Computed values

## reaction Ru(acac)2(CO)2* → Ru(acac)(CO)2* + acac* on Ru(0001) precovered with 7.5 H per nm², 1.59 nm² cell, acac: acetylacetonate
rev-vdW-DF2 results
remark: this method missed its lab check on clean surfaces' barriers; the saddle is mainly another motion than the bond's breaking; the clean surface's value is doubtful
energy of the transition state less that on the clean surface, both relative to the gas: 0.27 eV